r2SCAN+rVV10 predicts that Au_n (n = 5) on bare rutile-phase TiO2(110) (lowest-energy 3D or upright configuration) (remark: depends on the slab's thickness) has a smallest Au-Au separation within the cluster of 2.56 angstrom, a shortest interatomic distance to O in the surface of 2.06 angstrom, a net Bader charge of the cluster of 0.57 e, a Σm_Hirshfeld over the cluster atoms (spin only) of 0.0 μ_B and a cluster–support adhesion energy, E_adh (gas-phase cluster fixed in the adsorbed geometry as reference, positive for binding) of 3.63 eV. r2SCAN+rVV10 gives the Au cluster of 6 atoms on β-Si3N4(10-10) carrying 4.5 NH2/nm² and 4.5 NH/nm² (lowest-energy 3D or upright configuration) a smallest Au-Au separation within the cluster of 2.52 angstrom, a shortest interatomic distance to N in the surface of 2.12 angstrom, a net Bader charge of the cluster of -0.51 e, a Σm_Hirshfeld over the cluster atoms (spin only) of 0.0 μ_B and a cluster–support adhesion energy, E_adh (gas-phase cluster fixed in the adsorbed geometry as reference, positive for binding) of 5.87 eV.